According to r2SCAN, a Ca_Si center in 4H-SiC (4H phase, q = -2, Si lattice site with 4 Si–C distances of 1.88–1.89 Å) (remark: such values missed their lab check; the frozen core may make Si's shifts 10 to 20% too large) has an initial-state Si 2p core-level binding energy shift relative to the pristine crystal, averaged over 5 atoms at 3.1 Å from the defect center (lower value of 2 inequivalent site types at that distance) of -1.00 eV, an initial-state ΔEB(Si 2p) w.r.t. perfect crystal (avg. of 4 atoms at r = 3.1 Å from defect center, higher-valued of 2 site types at this r) of -0.95 eV and an initial-state ΔBE(Si 2p) vs. defect-free crystal (single atom at r = 3.2 Å from defect center) of -0.89 eV.